1. β-Si3N4, Re on the Si site (Re_Si), in its lowest form at each charge: DD-r2SCAN (remark: not checked against measurements) transition level above valence band (0/-1) 4.09 eV, pressure coefficient of the transition level's height above the valence band (0/-1) 5 meV/GPa, pressure coefficient of the transition level's depth below the conduction band (0/-1) 9 meV/GPa
2. monoclinic HfO2 (space group P21/c), Tc on Hf's site, net spin 3 μB at charge 0 and 2 μB at charge -1: HISS (remark: this method missed its lab check) transition level above valence band (0/-1) 4.35 eV, transition level below conduction band (0/-1) 2.23 eV
3. 4H-SiC, Rh on the Si site (Rh_Si), on the hexagonal site of Si, net spin 0 μB at charge +1 and 1 μB at charge 0: hybrid DFT (HSE06) transition level above valence band (+1/0) 1.57 eV, transition level below conduction band (+1/0) 1.57 eV
4. monoclinic ZrO2 (space group P2_1/c, #14), interstitial F complexed with F on the O site (F_i–F_O), in its lowest form at each charge: DD-r2SCAN (remark: not checked against measurements) transition level above valence band (0/-1) 5.58 eV, pressure coefficient of the transition level's height above the valence band (0/-1) 17 meV/GPa, pressure coefficient of the transition level's depth below the conduction band (0/-1) -15 meV/GPa